First-principles data

compound & space group & system & method & remark & theoretical bandgap of the photodiode absorber [eV] \\
\hline
coesite (SiO2) & C2/c & - & HSE06, without spin-orbit coupling & - & 7.71 \\
chalcopyrite copper aluminum ditelluride & - & - & HSE06, with r2SCAN's spin-orbit correction & - & 2.12 \\
CeCuRbSe₃ & Cmcm & - & HSE06, with r2SCAN's spin-orbit correction & - & 1.55 \\
Br₅Ca₄Sb & C2/m & wavelength: 355, thickness: 2000, diameter: 80, bias: 5, gap: HSE06, bands: semilocal, electron mobility: 5, hole mobility: 2.6, permittivity: 10 & HSE06, with r2SCAN's spin-orbit correction & with an input set by hand & 1.97 \\
monoclinic lithium stannate & C2/c & - & HSE06, with r2SCAN's spin-orbit correction & - & 5.10 \\
CaSb2Te4 & R-3m & wavelength: 850, thickness: 1500, diameter: 30, bias: 3, gap: HSE06, bands: hse06, electron mobility: 120, hole mobility: 36 & HSE06, with r2SCAN's spin-orbit correction & with an input set by hand & 0.53 \\
BaGe₇N₁₀ & Pc & - & HSE06, with r2SCAN's spin-orbit correction & - & 3.85 \\
BaO₃Sr₂ & Immm & wavelength: 248, thickness: 2000, diameter: 80, bias: 5, gap: HSE06, bands: semilocal & HSE06, with r2SCAN's spin-orbit correction & - & 3.90 \\